Calculated properties

With r2SCAN-D4//ωB97X-D3(BJ), we obtain for gaseous Co(MeCp)(CO) (name: carbonyl(methylcyclopentadienyl)cobalt) (remark: not checked against measurements; the double hybrid and the other functionals disagree) a vertical EA of 0.60 eV.
Calculations on gaseous SiS (name: silicon monosulfide) with PBE0-D3(BJ)//ωB97X-D3(BJ) (remark: not checked against measurements) yield a vertical EA of 0.50 eV, an adiabatic electron affinity EA_ad of 0.66 eV and a VDE (anion) of 0.74 eV.
With ωB97M-V//ωB97X-D3(BJ), we obtain for gaseous NI (name: nitrogen monoiodide) (remark: not checked against measurements) a vertical EA of 1.05 eV and an adiabatic electron affinity for forming the anion as weakly bound fragments of 1.50 eV.
With ωB97M-V//ωB97X-D3(BJ), we obtain for gaseous CrOF4 (name: tetrafluorooxochromium) (remark: not checked against measurements) a vertical EA of 5.38 eV, an adiabatic electron affinity EA_ad of 5.75 eV and a VDE (anion) of 6.12 eV.
With B2GP-PLYP-D3(BJ)//ωB97X-D3(BJ), we obtain for gaseous TaBr (name: tantalum monobromide) (remark: not checked against measurements; a ground state's spin is unsure; spin-contaminated; not a one-electron transition, so may not be a spectrum's first strong band) a vertical EA of 1.16 eV.
Calculations on gaseous IrCl(OH) (name: chloro(hydroxo)iridium) with r2SCAN-D4//ωB97X-D3(BJ) (remark: not checked against measurements) yield a vertical EA of 2.13 eV, an adiabatic electron affinity EA_ad of 2.36 eV and a VDE (anion) of 2.49 eV.
With CCSD(T)//ωB97X-D3(BJ), we obtain for gaseous WI2 (name: tungsten diiodide) (remark: not checked against measurements; probably a little low, as the bonds to iodine come out too short) a vertical EA of 1.91 eV and a VDE (anion) of 2.31 eV.
Calculations on gaseous BI (name: boron monoiodide) with PBE0-D3(BJ)//ωB97X-D3(BJ) (remark: not checked against measurements) yield a vertical EA of 0.53 eV, an adiabatic electron affinity EA_ad of 0.74 eV and a VDE (anion) of 0.97 eV.
Calculations on gaseous GaCl2I (name: dichloroiodogallium) with r2SCAN-D4//ωB97X-D3(BJ) (remark: not checked against measurements; probably a little low, as the bonds to iodine come out too short) yield a vertical EA of 0.73 eV and a VDE (anion) of 3.17 eV.
Calculations on gaseous Ta(NMe2) (name: (dimethylamido)tantalum) with r2SCAN-D4//ωB97X-D3(BJ) (remark: not checked against measurements) yield a vertical EA of 0.16 eV, an adiabatic electron affinity EA_ad of 0.21 eV and a VDE (anion) of 0.27 eV.
Calculations on gaseous RuOI (name: iodooxoruthenium) with ωB97M-V//ωB97X-D3(BJ) (remark: not checked against measurements; a ground state's spin is unsure; probably a little low, as the bonds to iodine come out too short) yield a vertical EA of 2.25 eV.
With PBE0-D3(BJ)//ωB97X-D3(BJ), we obtain for gaseous InI2 (name: indium diiodide) (remark: not checked against measurements; probably a little low, as the bonds to iodine come out too short) a vertical EA of 2.51 eV and a VDE (anion) of 3.34 eV.